Calculations on HgMg$_5$S$_4$Se$_2$ (P3m1) with B1WC yield a strong-absorption onset (α = 10 μm⁻¹) of 4.092 eV, a reflectivity at 589 nm of 15.54 %, a real part of the complex refractive index at 589 nm of 2.301, an optical constant k at λ = 589 nm of 0.004, a real part of the complex refractive index at 193 nm of 2.947 and an optical constant k at λ = 193 nm of 0.901.

Calculations on 2H-WTe2 (P63/mmc) (at 2 GPa) with TM yield a strong-absorption onset (α = 10 μm⁻¹) of 1.406 eV, a reflectivity at 589 nm of 45.58 %, a real part of the complex refractive index at 589 nm of 4.732, an optical constant k at λ = 589 nm of 1.388, a real part of the complex refractive index at 193 nm of 1.625 and an optical constant k at λ = 193 nm of 2.033.

With r2SCAN, we obtain for GeHfO$_4$ (Cmmm) ((100) plane strained biaxially by -3.6%) a strong-absorption onset (α = 10 μm⁻¹) of 5.664 eV, a reflectivity at 589 nm of 12.32 %, a real part of the complex refractive index at 589 nm of 2.082, an optical constant k at λ = 589 nm of 0.000 and an optical constant k at λ = 193 nm of 0.456.

Calculations on ordered Cd$_{0.75}$Hg$_{0.25}$S (Amm2) ((010) plane strained biaxially by -1.5%) with r2SCAN yield a strong-absorption onset (α = 10 μm⁻¹) of 2.641 eV, a reflectivity at 589 nm of 19.50 %, a real part of the complex refractive index at 589 nm of 2.553, an optical constant k at λ = 589 nm of 0.251, a real part of the complex refractive index at 193 nm of 2.180 and an optical constant k at λ = 193 nm of 1.208.

With PBEsol+D3(BJ), we obtain for Se$_2$Si (Ibam) a strong-absorption onset (α = 10 μm⁻¹) of 3.231 eV, a reflectivity at 589 nm of 19.25 %, a real part of the complex refractive index at 589 nm of 2.563, an optical constant k at λ = 589 nm of 0.001, a real part of the complex refractive index at 193 nm of 2.303 and an optical constant k at λ = 193 nm of 1.879.

Calculations on SiO2 (Ama2) with HSE06 yield a strong-absorption onset (α = 10 μm⁻¹) of 9.552 eV, a reflectivity at 589 nm of 3.120 %, a real part of the complex refractive index at 589 nm of 1.429, an optical constant k at λ = 589 nm of 0.000, a real part of the complex refractive index at 193 nm of 1.508 and an optical constant k at λ = 193 nm of 0.000. Experiment gives SiO2 (amorphous, fused silica glass) a refractive index of 1.458 (at 589 nm).

Calculations on Cd$_2$MgSSe$_2$ (P-3m1) with HSE06 yield a strong-absorption onset (α = 10 μm⁻¹) of 3.417 eV, a reflectivity at 589 nm of 23.49 %, a real part of the complex refractive index at 589 nm of 2.881, an optical constant k at λ = 589 nm of 0.004, a real part of the complex refractive index at 193 nm of 1.913 and an optical constant k at λ = 193 nm of 2.078.

Calculations on NbO$_8$TaY$_2$ (P2) (using the In$_2$TaNbO$_8$ cell parameters) with HSE06 yield a strong-absorption onset (α = 10 μm⁻¹) of 5.827 eV, a reflectivity at 589 nm of 12.43 %, a real part of the complex refractive index at 589 nm of 2.089, an optical constant k at λ = 589 nm of 0.000, a real part of the complex refractive index at 193 nm of 2.886 and an optical constant k at λ = 193 nm of 0.573.

With r2SCAN, we obtain for Cs$_2$F$_6$RbSb (Fm-3m) a strong-absorption onset (α = 10 μm⁻¹) of 4.462 eV, a reflectivity at 589 nm of 5.732 %, a real part of the complex refractive index at 589 nm of 1.629, an optical constant k at λ = 589 nm of 0.000, a real part of the complex refractive index at 193 nm of 1.494 and an optical constant k at λ = 193 nm of 0.013.

Calculations on monoclinic BaCaAl4O8 (#6) (under biaxial strain of -2.25% in the (100) plane) with r2SCAN yield a strong-absorption onset (α = 10 μm⁻¹) of 5.990 eV, a reflectivity at 589 nm of 8.446 %, a real part of the complex refractive index at 589 nm of 1.819, an optical constant k at λ = 589 nm of 0.000, a real part of the complex refractive index at 193 nm of 2.143 and an optical constant k at λ = 193 nm of 0.256.

Calculations on Al3B3N3SbP2 (P31m) (+0.75% biaxial strain in the (0001) plane) with TASK yield a strong-absorption onset (α = 10 μm⁻¹) of 3.247 eV, a reflectivity at 589 nm of 23.39 %, a real part of the complex refractive index at 589 nm of 2.871, an optical constant k at λ = 589 nm of 0.063, a real part of the complex refractive index at 193 nm of 2.307 and an optical constant k at λ = 193 nm of 1.560.

With r2SCAN, we obtain for CN$_2$Zn (R-3m) a strong-absorption onset (α = 10 μm⁻¹) of 4.481 eV, a reflectivity at 589 nm of 15.08 %, a real part of the complex refractive index at 589 nm of 2.270, an optical constant k at λ = 589 nm of 0.000, a real part of the complex refractive index at 193 nm of 1.972 and an optical constant k at λ = 193 nm of 1.344.